Calculated properties

As measured, Au (Fm-3m) has a C44 of 41.5 GPa (fcc, single crystal, 298 K, adiabatic), a Poisson's ratio of 0.42 (fcc), a longitudinal speed of sound of 3280 m/s (fcc, 293 K), a transverse speed of sound of 1.2 km/s (approximate) and a Debye temperature of 164 K (calorimetric, low temperature). face-centered cubic gold was studied in r2SCAN, where its elastic stiffness constant C$_{44}$ equals 29.30 GPa, its Poisson's ratio (Hill) equals 0.436, its longitudinal sound speed in the polycrystalline material equals 3.140 km s⁻¹, its shear sound speed (polycrystalline) equals 1.054 km s⁻¹ and its Debye temperature (elastic) equals 136.7 K.